Ba3InSe4Cl (I4/mcm), neutral Li interstitial (Li_i), 36-atom cell, μi = μi(pure element) | PBEsol | formation energy E_f: 0.42 eV
Pt2GaSi (P21/m), neutral Ga-on-Si antisite (Ga_Si), 32-atom cell, μi = μi(pure element) | rev-vdW-DF2 (remark: doubtful: it includes the strain energy of another functional's geometry) | formation energy E_f: 0.26 eV
MgLaRh4 (F-43m), neutral Mg vacancy, 24-atom cell, from the pure elements | HSE06 (remark: doubtful: it includes the strain energy of another functional's geometry) | formation energy E_f: 1.59 eV
ordered Cs0.5Rb0.5MgBi (P4mm), neutral missing Bi atom (v_Bi) (site 2 of 2), 48-atom cell, μi = μi(pure element) | r²SCAN | formation energy E_f: 3.44 eV